Computed values

BrClGa₂O₂ [No. 25] by rev-vdW-DF2 => mean atomic volume 17.1 Å3/atom